{"compound": "3C-Ag", "system": "substitutional Fe, 1 out of 27", "method": "WC", "spin polarisation near the Fermi level [%]": -27.19, "net spin moment of the cell [μB]": 2.67, "largest spin moment on one atom [μB]": 3.137}
{"compound": "L12 AlFe3 (1 1 1)", "system": "thickness t = 6.2 Å", "method": "DFT-PBEsol", "remark": "doubtful", "spin polarisation near the Fermi level [%]": -25.64}